Computed values

Task: estimate the binary-encounter-Bethe (BEB) theory on G0W0 levels//ωB97X-D3(BJ) result for gaseous AlCl3 (name: aluminium trichloride) (remark: not checked against measurements).
Answer: electron ionization (EI) cross-section peak energy 68 eV

Q: What does binary-encounter-Bethe (BEB) theory on G0W0 levels//ωB97X-D3(BJ) give for gaseous CFClBr (name: bromochlorofluoromethyl radical) (remark: not checked against measurements)?
A: The electron ionization (EI) cross-section peak energy is 76 eV.

Q: What does binary-encounter-Bethe (BEB) theory on G0W0 levels//ωB97X-D3(BJ) give for gaseous Si(CF3)F2 (name: difluoro(trifluoromethyl)silicon) (remark: not checked against measurements)?
A: The electron ionization (EI) cross-section peak energy is 111 eV.

Q: What does binary-encounter-Bethe (BEB) theory on G0W0 levels//ωB97X-D3(BJ) give for gaseous [LiF]2 (name: lithium fluoride dimer) (remark: not checked against measurements)?
A: The electron ionization (EI) cross-section peak energy is 100 eV.

Q: What does binary-encounter-Bethe (BEB) theory on G0W0 levels//ωB97X-D3(BJ) give for gaseous SbOF3 (name: trifluorooxoantimony) (remark: not checked against measurements)?
A: The electron ionization (EI) cross-section peak energy is 104 eV.

Q: What does binary-encounter-Bethe (BEB) theory on G0W0 levels//ωB97X-D3(BJ) give for gaseous AlH3(NMe3) (name: trihydrido(trimethylamine)aluminium) (remark: not checked against measurements)?
A: The electron ionization (EI) cross-section peak energy is 68 eV.

Task: estimate the binary-encounter-Bethe (BEB) theory on G0W0 levels//ωB97X-D3(BJ) result for gaseous Al(NCO)2 (name: bis(isocyanato)aluminium) (remark: not checked against measurements).
Answer: electron ionization (EI) cross-section peak energy 84 eV

Q: What does binary-encounter-Bethe (BEB) theory on G0W0 levels//ωB97X-D3(BJ) give for gaseous GeCl3Br (name: bromotrichlorogermane) (remark: not checked against measurements)?
A: The electron ionization (EI) cross-section peak energy is 66 eV.

Task: estimate the binary-encounter-Bethe (BEB) theory on G0W0 levels//ωB97X-D3(BJ) result for gaseous HCOCl (name: formyl chloride) (remark: not checked against measurements).
Answer: electron ionization (EI) cross-section peak energy 81 eV

Q: What does binary-encounter-Bethe (BEB) theory on Hartree-Fock orbitals with an ωB97M-V threshold give for gaseous Mg(SiMe3)Cl (name: chloro(trimethylsilyl)magnesium) (remark: not checked against measurements)?
A: The electron ionization (EI) cross-section peak energy is 65 eV.

Q: What does binary-encounter-Bethe (BEB) theory on G0W0 levels//ωB97X-D3(BJ) give for gaseous Se(CF3) (name: (trifluoromethyl)selenium) (remark: not checked against measurements)?
A: The electron ionization (EI) cross-section peak energy is 92 eV.

Q: What does binary-encounter-Bethe (BEB) theory on G0W0 levels//ωB97X-D3(BJ) give for gaseous ClO3F (name: fluorotrioxochlorine) (remark: not checked against measurements)?
A: The electron ionization (EI) cross-section peak energy is 108 eV.

Q: What does binary-encounter-Bethe (BEB) theory on G0W0 levels//ωB97X-D3(BJ) give for gaseous SiMe2Cl2 (name: dichlorodimethylsilane) (remark: not checked against measurements)?
A: The electron ionization (EI) cross-section peak energy is 69 eV.

Task: estimate the binary-encounter-Bethe (BEB) theory on G0W0 levels//ωB97X-D3(BJ) result for gaseous SnCl4(NMe3) (name: tetrachloro(trimethylamine)tin) (remark: not checked against measurements).
Answer: electron ionization (EI) cross-section peak energy 70 eV

Task: estimate the binary-encounter-Bethe (BEB) theory on G0W0 levels//ωB97X-D3(BJ) result for gaseous SiH2(NCO) (name: dihydrido(isocyanato)silicon) (remark: not checked against measurements).
Answer: electron ionization (EI) cross-section peak energy 76 eV

Q: What does binary-encounter-Bethe (BEB) theory on G0W0 levels//ωB97X-D3(BJ) give for gaseous InH3(OMe2) (name: (dimethyl ether)trihydridoindium) (remark: not checked against measurements)?
A: The electron ionization (EI) cross-section peak energy is 76 eV.

Task: estimate the binary-encounter-Bethe (BEB) theory on G0W0 levels//ωB97X-D3(BJ) result for gaseous GeH2(OMe) (name: dihydrido(methoxo)germanium) (remark: not checked against measurements).
Answer: electron ionization (EI) cross-section peak energy 71 eV

Q: What does binary-encounter-Bethe (BEB) theory on G0W0 levels//ωB97X-D3(BJ) give for gaseous AlH(NMe2)2 (name: bis(dimethylamido)hydridoaluminium) (remark: not checked against measurements)?
A: The electron ionization (EI) cross-section peak energy is 71 eV.